Simulation summary

HSE06 ΔSCF on r2SCAN+rVV10 geometries run on adsorbate-free β-Si3N4(0001), C atom (in C2H3O; bonded to O and C, and to N of the surface) of reacted acetic acid (split into C2H3O (on N and Si) and OH (on Si)), coverage 0.67 per nm² (remark: not checked against measurements; the surface is metastable, as it has a lower form; other products may be lower; less sure, as electrons probably drifted into a level that the hole pulls down) finished: C 1s core-electron binding energy shift (ΔCEBE) relative to C bound to 2 O and C in an isolated AcOH molecule = -1.03 eV
r2SCAN ΔSCF on r2SCAN+rVV10 geometries run on α-cristobalite SiO2(101) with 4.9 Q³ silanols/nm², C atom (in a molecule with no bond to the surface; bonded to 2 O and C) of intact adsorbed acetic acid, coverage 0.61 per nm² (remark: not checked against measurements; less sure, as electrons probably drifted into a level that the hole pulls down) finished: C 1s core-electron binding energy shift (ΔCEBE) relative to C bound to 2 O and C in an isolated AcOH molecule = 0.07 eV, ΔBE_final-state(C 1s) vs. C bonded to 2 O and C in AcOH(g) = -0.97 eV
RPBE ΔSCF on r2SCAN+rVV10 geometries run on bare Ir(111), C atom (in CH; bonded to H, and to 3 Ir of the surface) of reacted CH2 (split into CH (on Ir) and H (on Ir)), coverage 0.98 per nm² (remark: not checked against measurements; other products may be lower) finished: work-function-corrected C 1s binding energy shift vs. C with 4 bonded H neighbours in CH4 vapour (Φ of the adsorbate-free surface added) = -1.72 eV
RPBE ΔSCF on r2SCAN+rVV10 geometries run on adsorbate-free W (110) facet, C atom (bonded to 3 H and Si; one of 2 alike) of intact adsorbed SiMe2(NMe2)2, coverage 0.88 per nm² (remark: not checked against measurements; at best metastable, as a reacted form is lower) finished: C 1s core-level shift relative to C bonded to 3 H and Si in gas-phase SiMe2(NMe2)2 after adding the work function of the adsorbate-free surface = -0.24 eV
PBEsol ΔSCF on r2SCAN+rVV10 geometries run on bare Mo(110), C atom (in C12H11Mo; bonded to H and 2 C, and to Mo of the surface) of reacted Mo(C6H6)2 (split into C12H11Mo (on Mo) and H (on Mo)), coverage 0.89 per nm² (remark: not checked against measurements; other products may be lower) finished: core-level C 1s binding-energy shift (relative to C bonded to H, 2 C and Mo in gaseous Mo(C6H6)2, after adding the adsorbate-free surface's work function) = -1.16 eV
r2SCAN ΔSCF on r2SCAN+rVV10 geometries run on pristine surface of amorphous InGaZnO4, C atom (bonded to 3 H and C; one of 2 alike) of intact adsorbed Ru(EtCp)2, coverage 0.86 per nm² (remark: not checked against measurements; one small patch, and a learned potential made the glass; a bond of the surface opens) finished: core-level C 1s binding-energy shift (relative to C bonded to 3 H and C in gaseous Ru(EtCp)2) = 0.69 eV, initial-state part of the C 1s shift (relative to C bonded to 3 H and C in gaseous Ru(EtCp)2) = 1.49 eV, final-state (screening) part of the C 1s shift (relative to C bonded to 3 H and C in gaseous Ru(EtCp)2) = -0.80 eV
RPBE ΔSCF on r2SCAN+rVV10 geometries run on Ru(0001)-p(2×2)-O (θ = 1/4, hcp sites), C atom (bonded to 3 H and C) of intact adsorbed Si(nPr)Cl3, coverage 0.99 per nm² (remark: not checked against measurements; at best metastable, as a reacted form is lower) finished: core-level C 1s binding-energy shift (relative to C bonded to 3 H and C in gaseous Si(nPr)Cl3, after adding the adsorbate-free surface's work function) = -1.47 eV
PBEsol ΔSCF on r2SCAN+rVV10 geometries run on F-terminated amorphous Al2O3 (7.2 F nm⁻²), C atom (bonded to 2 O and C) of intact adsorbed acetic acid, coverage 0.90 per nm² (remark: not checked against measurements; one small patch, and a learned potential made the glass; the surface is metastable, as it has a lower form; less sure, as electrons probably drifted into a level that the hole pulls down) finished: C 1s core-electron binding energy shift (ΔCEBE) relative to C bound to 2 O and C in an isolated AcOH molecule = 1.25 eV
PBEsol ΔSCF on r2SCAN+rVV10 geometries run on bare TiN(100), C atom (bonded to 2 C, and to Ti of the surface; one of 2 alike) of intact adsorbed 3-hexyne, coverage 0.86 per nm² (remark: not checked against measurements; a bond of the surface opens) finished: core-level C 1s binding-energy shift (relative to C bonded to 2 C in gaseous hexyne, after adding the adsorbate-free surface's work function) = -3.72 eV
r2SCAN ΔSCF on r2SCAN+rVV10 geometries run on adsorbate-free Rh (111) facet, C atom (in C6H5CoO; bonded to O and Co, and to 3 Rh of the surface) of the adsorbed product of the step CoCp(CO)2 → Co(C5H5)(CO)* + CO*, coverage 1.01 per nm² (remark: not checked against measurements; the product may have lower forms) finished: vacuum-referenced C 1s binding-energy shift ΔE_b (adsorbate-free work function φ added) from C attached to O and Co in gaseous (η⁵-C₅H₅)Co(CO)₂ = -2.39 eV, initial-state part of the C 1s shift (relative to C bonded to O and Co in gaseous CoCp(CO)2, after adding the adsorbate-free surface's work function) = 0.80 eV, final-state (screening) part of the C 1s shift (relative to C bonded to O and Co in gaseous CoCp(CO)2, after adding the adsorbate-free surface's work function) = -3.19 eV
r2SCAN ΔSCF on r2SCAN+rVV10 geometries run on clean RuAl(110) surface, C atom (in C10H9Ru; bonded to H and 2 C, and to Ru of the surface) of reacted RuCp2 (split into C10H9Ru (on Al and Ru) and H (on Ru)), coverage 1.00 per nm² (remark: not checked against measurements; other products may be lower) finished: binding-energy shift ΔE_B of the C 1s level from that of C bound to H, 2 C and Ru in gaseous Cp2Ru after addition of the adsorbate-free surface's work function φ = -1.49 eV, initial-state part of the C 1s shift (relative to C bonded to H, 2 C and Ru in gaseous RuCp2, after adding the adsorbate-free surface's work function) = 1.08 eV, final-state (screening) part of the C 1s shift (relative to C bonded to H, 2 C and Ru in gaseous RuCp2, after adding the adsorbate-free surface's work function) = -2.57 eV
HSE06 ΔSCF on r2SCAN geometries run on 4H-carborundum, nearest-neighbor As_Si–O_i pair, 4H polytype, charge -1, on the Si site with 4 C at 1.88 to 1.89 Å, atom: C with 3 Si at 1.84 to 1.97 Å, 1 As at 1.94 Å and 1 O at 2.35 Å, 1.9 Å from the defect (remark: such values missed their lab check) finished: C 1s BE shift referenced to the same crystallographic site in the pristine host = 0.03 eV, C 1s core-level binding energy shift relative to the average over C sites in the perfect crystal = 0.00 eV
HSE06 ΔSCF on r2SCAN+rVV10 geometries run on surface-hydroxylated m-HfO2(-111) (2.3 OH_t and 2.3 OH_br per nm²), C atom (bonded to 2 H, C and Ga, and to Hf of the surface) of intact adsorbed GaEt3, coverage 0.76 per nm² (remark: not checked against measurements) finished: core-level C 1s binding-energy shift (relative to C bonded to 2 H, C and Ga in gaseous GaEt3) = -1.19 eV
r2SCAN ΔSCF run on C (carbon) [Fd-3m], point defect Ti_C, charge 0, atom: C with 3 C at 1.53 Å and 1 Ti at 2.06 Å, 2.1 Å from the defect (remark: such values missed their lab check) finished: C 1s binding energy shift with respect to the pristine bulk = -2.02 eV, C 1s BE shift due to initial-state effects, relative to the perfect lattice = -1.80 eV, final-state relaxation contribution to the C 1s BE shift from the perfect-lattice value = -0.22 eV
PBEsol ΔSCF on HSE06 geometries run on nitrided SiO2/4H-SiC (polar faces), C atom (bonded to 1 H at 1.11 Å and 3 Si at 1.90 to 1.97 Å; bonded to the added H; 3.8 Å into the 4H-SiC from the interface at the Si face (0001) of 4H-SiC) at interstitial H (charge +1; 4.5 Å into the 4H-SiC from the interface at the Si face (0001) of 4H-SiC) in a stack (remark: atoms' shifts narrowly missed their lab check; one small model of the interface) finished: ΔE_B(C 1s) relative to the same atom in the defect-free system = 1.45 eV, initial-state term of ΔE_B(C 1s) relative to the same atom in the defect-free model = 1.48 eV, final-state contribution to the C 1s core-level shift relative to the same atom without the defect = -0.03 eV
HSE06 ΔSCF on r2SCAN+rVV10 geometries run on bare Si(100), with buckled dimers (p(2×2)), C atom (bonded to F and 2 C, and to Si of the surface; one of 2 alike) of intact adsorbed hexafluorobutadiene, coverage 0.85 per nm² (remark: not checked against measurements) finished: core-level C 1s binding-energy shift (relative to C bonded to 2 C and F in gaseous C4F6) = -3.08 eV